DFT results

We ran ωB97X-D3(BJ) on gaseous NbF4(NCO) (name: tetrafluoro(isocyanato)niobium) and found that its maximum F–Nb–N valence angle is 116 degrees.